Calculated properties

| Compound | Case | Method | Remark | Result |
|---|---|---|---|---|
| V_O–Cl complex near the a-SiO₂/a-InGaZnO₄ interface | 2.2 Å into the amorphous InGaZnO4 from interface 1 | r²SCAN | one site in one model; not checked against measurements | binding energy of Cl relative to a free Cl atom (positive if bound), charge state +1 before and after binding 4.55 eV |
| V_O–Cl complex near the a-Al₂O₃/a-InGaZnO₄ interface | 5.1 Å into the amorphous Al2O3 from interface 1 | r²SCAN | one site in one model; a nearby site is lower; a lower state of another sort isn't counted; a lower structure may be missing; not checked against measurements | binding energy of Cl relative to a free Cl atom (positive if bound), Fermi level at the VBM of amorphous InGaZnO₄ 1.44 eV; E_bind of Cl (isolated-atom reference, positive = stable against loss of the atom), EF at mid-gap of amorphous InGaZnO₄ 2.20 eV; energy released on binding a free Cl atom, with the Fermi level at the conduction-band minimum of amorphous InGaZnO₄ 2.95 eV |